the aqueous cleavage of the Hf-O bond of Hf(OH)3-OHf(OH)3 (a cluster model of HfO2) by HF with H3O⁺, 3 further explicit waters, etchant at 1 mol/L, its parts already together, a path on which the metal first binds the new group by ωB97M-V/C-PCM//B3LYP-D4 (remark: this method missed its lab check; includes the metal's uptake of water; the metal may hold too few waters; forms with a further bridge, which can be much lower, were left out) → relative Gibbs energy of the pre-reactive complex (25 °C, separated reactants as zero) -203.3 kJ/mol, ΔG_TS1 relative to the sum of the isolated reactants (Hf–F bond making, T = 25 °C) -155.5 kJ/mol, G(intermediate) − G(separated reactants) at 25 °C (bond intact, new non-aqua ligand on the metal) -253.3 kJ/mol, Gibbs free energy change ΔG on going from the separated reactants to the second TS (Hf–O scission) at 25 °C -168.4 kJ/mol, G(product complex) − G(separated reactants) at 25 °C -236.3 kJ/mol